rhombohedral KAsF6 in R-3, no. 148; r2SCAN meta-GGA; main component V_zz of the EFG tensor at K: 0.47 ×10²¹ V/m²; asymmetry parameter η of the K EFG tensor: 0.00; K NQCC (absolute value): 0.691 MHz; K NQR frequency ν_NQR (highest line): 0.345 MHz; main component V_zz of the EFG tensor at As: -0.45 ×10²¹ V/m²; asymmetry parameter η of the As EFG tensor: 0.00